Computed values

| crystal | space group | functional | result |
|---|---|---|---|
| InNi8CuSn2 | P3m1, trigonal | MACE-MPA-0 (machine-learned potential) | wavenumber of the lowest-lying optical phonon at the Brillouin zone centre (negative if imaginary) 45.43 cm-1 |
| CsAsCl6 | R-3m, rhombohedral | PBEsol | wavenumber of the lowest-lying optical phonon at the Brillouin zone centre (negative if imaginary) -30.52 cm-1 |
| ScRu2BP | Cmcm | r2SCAN | wavenumber of the lowest-lying optical phonon at the Brillouin zone centre (negative if imaginary) 82.10 cm-1 |
| Pb3CdSe4 | P4/mmm | GFN1-xTB (tight binding) | wavenumber of the lowest-lying optical phonon at the Brillouin zone centre (negative if imaginary) 29.41 cm-1 |
| Fe9Co2Pt | P4/mmm, tetragonal | PBEsol | wavenumber of the lowest-lying optical phonon at the Brillouin zone centre (negative if imaginary) 120.0 cm-1 |
| PbHgS2 | P3m1, trigonal | WC | wavenumber of the lowest-lying optical phonon at the Brillouin zone centre (negative if imaginary) 36.67 cm-1 |
| Ta3Pb3C4Ge2 | Pmm2, orthorhombic | PET-OMAD-S (machine-learned potential) | wavenumber of the lowest-lying optical phonon at the Brillouin zone centre (negative if imaginary) -63.88 cm-1 |
| LuSF | R-3m, rhombohedral | PBEsol | wavenumber of the lowest-lying optical phonon at the Brillouin zone centre (negative if imaginary) 44.79 cm-1; average electronic part of the relative permittivity 5.194; long-wavelength refractive index n∞ averaged over polarisation directions 2.279; double refraction (ne − no) 0.012 |
| Na2Sb2TeSe3 | P1, triclinic | PET-OMat-S+D3(BJ) (machine-learned potential) | wavenumber of the lowest-lying optical phonon at the Brillouin zone centre (negative if imaginary) 43.27 cm-1 |
| SBr3 | Cm, monoclinic | rev-vdW-DF2 | wavenumber of the lowest-lying optical phonon at the Brillouin zone centre (negative if imaginary) 21.40 cm-1 |
| Y3CoAg2 | P4/mmm, tetragonal | MACE-MPA-0 (machine-learned potential) | wavenumber of the lowest-lying optical phonon at the Brillouin zone centre (negative if imaginary) 56.41 cm-1 |
| GaAsS4 | I-4 | HISS+SOC | wavenumber of the lowest-lying optical phonon at the Brillouin zone centre (negative if imaginary) 94.07 cm-1 |
| CaSbS2F | P4/nmm, tetragonal | PET-MAD-S 1.6+D3(BJ) (machine-learned potential) | wavenumber of the lowest-lying optical phonon at the Brillouin zone centre (negative if imaginary) -140.9 cm-1 |
| Fe2NiPdTe8 | C2/m | MACE-MPA-0 (machine-learned potential) | wavenumber of the lowest-lying optical phonon at the Brillouin zone centre (negative if imaginary) 45.64 cm-1 |
| Ir2NiSn | P4/mmm | r2SCAN | wavenumber of the lowest-lying optical phonon at the Brillouin zone centre (negative if imaginary) 91.63 cm-1 |
| Al5N4P | I-4m2 | MACE-MPA-0 (machine-learned potential) | wavenumber of the lowest-lying optical phonon at the Brillouin zone centre (negative if imaginary) 135.7 cm-1 |